First-principles data

## gaseous ZnCl(OPh), name: chloro(phenoxo)zinc
G0W0@ωB97X-D3(BJ)//ωB97X-D3(BJ) results
remark: not checked against measurements
binding energy of occupied level 2 (counted from the highest, with levels of like energy grouped): 9.3 eV
binding energy of occupied level 3 (counted from the highest, with levels of like energy grouped): 11.3 eV
binding energy of occupied level 4 (counted from the highest, with levels of like energy grouped): 11.9 eV
binding energy of occupied level 5 (counted from the highest, with levels of like energy grouped): 11.9 eV
binding energy of occupied level 6 (counted from the highest, with levels of like energy grouped): 12.0 eV
binding energy of occupied level 7 (counted from the highest, with levels of like energy grouped): 12.8 eV